| formula | symmetry | observed | functional | remark | result |
|---|---|---|---|---|---|
| AuRbTe | P6$_{3}$/mmc, hexagonal | - | r2SCAN | - | compression modulus 31 GPa |
| Ga$_{4}$Ti$_{3}$V | P4/mmm, tetragonal | - | PBE | - | total magnetic moment per atom 0.00 μ_B/atom |
| K6LaSb3 | C2/m | - | r2SCAN+rVV10 | - | mass density 3.01 g/cm3; E$_{compound}$ − E$_{competing}$ phases 22 meV atom⁻¹; E$_{coh}$ per atom 2.54 eV atom⁻¹ |
| U5RuN3 | P4/mmm | - | r2SCAN | - | V/N 16.7 Å3/atom |
| As$_{2}$Cs$_{2}$Ni | Immm, orthorhombic | - | r2SCAN | - | mass density 4.89 g/cm3; E$_{compound}$ − E$_{competing}$ phases 67 meV atom⁻¹; E$_{coh}$ per atom 2.83 eV atom⁻¹; density of states at the Fermi level 0.28 per eV per atom |
| B$_{6}$O$_{23}$Si$_{7}$ | Ima2, orthorhombic | - | r2SCAN | - | V/N 23.9 Å3/atom |
| NdO$_{4}$Pd$_{2}$ | I4$_{1}$/a, tetragonal | - | PBE | 4f moments left out | total magnetic moment per atom 0.04 μ_B/atom |
| F$_{4}$FeNa$_{4}$O | I4/mmm, tetragonal | - | r2SCAN | - | V/N 11.4 Å3/atom |
| TlSbTe2 | R-3m | - | r2SCAN+rVV10 | - | total magnetic moment per atom 0.00 μ_B/atom |
| GdLuOsPt | F$\bar{4}$3m, cubic | - | r2SCAN | - | mass density 15.00 g/cm3; E$_{compound}$ − E$_{competing}$ phases 169 meV atom⁻¹; E$_{coh}$ per atom 6.21 eV atom⁻¹; density of states at the Fermi level 0.28 per eV per atom |
| La2ZnGe3 | P6/mmm | - | r2SCAN | - | total magnetic moment per atom 0.00 μ_B/atom |
| Zn2NBr | Ima2 | - | HSE06 | - | V/N 18.5 Å3/atom |
| As$_{2}$CaSr$_{2}$ | P2$_{1}$/m, monoclinic | - | r2SCAN | - | mass density 3.75 g/cm3; E$_{compound}$ − E$_{competing}$ phases 17 meV atom⁻¹; E$_{coh}$ per atom 3.64 eV atom⁻¹ |
| Co$_{2}$S$_{3}$ | R$\bar{3}$c, rhombohedral | - | PBE | - | total magnetic moment per atom 0.00 μ_B/atom |
| tetragonal BiCoO$_{3}$ | - | Néel temperature 470 K (perovskite, approximate, C-type order) | r2SCAN+U+rVV10 fit to orders, Monte Carlo | - | Néel temperature from energy mapping 381 K |
| CsMnTe$_{2}$ | I$\bar{4}$m2, tetragonal | - | r2SCAN+rVV10 | - | maximum local magnetic moment 4.15 μB; saturation magnetisation μ_0M_s 0.32 T; abs((N_↑ − N_↓)/(N_↑ + N_↓)) at E$_{F}$ 100 %; ferromagnetic stabilization energy relative to the lowest competing magnetic order 21 meV per magnetic atom |